First-principles data

[DFT-r2SCAN] orthorhombic Hf3GaC [Cmcm]: net magnetic moment = 0.00 μB/atom
[DFT-PBEsol] trigonal Fe3GaSi2 [P-3m1]: net magnetic moment = 0.00 μB/atom
[DFT-r2SCAN] triclinic Mg2Cd3In6 [P-1]: net magnetic moment = 0.00 μB/atom
[DFT-PBEsol] monoclinic Sc6Bi5Te [C2/m]: net magnetic moment = 0.00 μB/atom
[DFT-HSE06] tetragonal Na2CdSnS4 [I-4]: net magnetic moment = 0.00 μB/atom
[DFT-PBEsol] orthorhombic Hf5Sb3 [Pnma]: net magnetic moment = 0.00 μB/atom
[r²SCAN+rVV10] tetragonal CaMgBi2 [P4/nmm]: net magnetic moment = 0.00 μB/atom
[r²SCAN+rVV10] rhombohedral Na3GdI3Br3 [R3] (remark: the magnetic order is undecided): net magnetic moment = 0.70 μB/atom
[r²SCAN+rVV10] orthorhombic Cu8Cd3PdSn4Te8Se8 [Imm2]: net magnetic moment = 0.00 μB/atom
[r²SCAN+rVV10] orthorhombic Rh2CuSn2 [Pmma]: net magnetic moment = 0.00 μB/atom
[DFT-r2SCAN] rhombohedral ScPuO4 [R-3m]: net magnetic moment = 0.50 μB/atom
[r²SCAN+rVV10] monoclinic P2Te4O13 [P21/c]: net magnetic moment = 0.00 μB/atom